Calculated properties

Within GGA-PBE, C<sub>2</sub>V (space group P6/mmm) (no spin) is found to have a theoretical density of 5.02 g cm⁻³, an energy of cohesion of 6.29 eV/atom and a total DOS at the Fermi energy of 0.49 per eV per atom.

Within r²SCAN+rVV10, ClCu (space group P4<sub>2</sub>/ncm) (no spin) is found to have a theoretical density of 3.92 g cm⁻³ and an energy of cohesion of 3.28 eV/atom. In experiments on ClCu (F-43m), the cohesive energy is 3.16 eV per atom (heats of formation). In experiments on ClCu (γ, zincblende, F-43m), the density is 4.14 g/cm³.

Within r²SCAN, SrSn2P2 (space group R-3m) is found to have a theoretical density of 4.91 g cm⁻³, a ΔE vs. competing phases of -21 meV atom⁻¹, an energy of cohesion of 3.62 eV/atom and a total DOS at the Fermi energy of 0.019 per eV per atom.

Within r²SCAN+rVV10, Br<sub>2</sub>Pt<sub>2</sub>S (space group Pmmm) is found to have a theoretical density of 8.43 g cm⁻³, a ΔE vs. competing phases of 38 meV atom⁻¹ and an energy of cohesion of 4.02 eV/atom.

I<sub>5</sub>Ir<sub>3</sub>Te<sub>2</sub> (space group P-1) was studied in r²SCAN+rVV10, where its theoretical density equals 8.06 g cm⁻³, its ΔE vs. competing phases equals 56 meV atom⁻¹ and its energy of cohesion equals 3.69 eV/atom.

Ni<sub>2</sub>Th (space group Cmmm) was studied in GGA-PBE, where its theoretical density equals 10.49 g cm⁻³, its energy of cohesion equals 5.70 eV/atom and its total DOS at the Fermi energy equals 1.12 per eV per atom.

Within r²SCAN+U, Co<sub>2</sub>Cs<sub>7</sub>O<sub>10</sub> (space group Fmmm) is found to have a theoretical density of 4.53 g cm⁻³.

Within r²SCAN+U, CrVW2O8 (space group Cmmm) is found to have a theoretical density of 7.67 g cm⁻³ and a ΔE vs. competing phases of -11 meV atom⁻¹.

Within r²SCAN, AgCaCuF<sub>6</sub> (space group R-3) is found to have a theoretical density of 4.09 g cm⁻³ and an energy of cohesion of 3.96 eV/atom.

CuZrNb2S6 (space group P63/mcm) (no spin) was studied in r²SCAN+rVV10, where its theoretical density equals 4.91 g cm⁻³, its energy of cohesion equals 5.45 eV/atom and its total DOS at the Fermi energy equals 0.85 per eV per atom.

Within r²SCAN, CrTe<sub>2</sub> (space group R-3m) is found to have a theoretical density of 6.18 g cm⁻³, a ΔE vs. competing phases of 36 meV atom⁻¹, an energy of cohesion of 3.02 eV/atom and a total DOS at the Fermi energy of 0.46 per eV per atom.

Within GGA-PBE, BLi<sub>2</sub>Ni<sub>6</sub> (space group Fm-3m) is found to have a theoretical density of 6.41 g cm⁻³, a ΔE vs. competing phases of 38 meV atom⁻¹, an energy of cohesion of 4.33 eV/atom and a total DOS at the Fermi energy of 1.00 per eV per atom.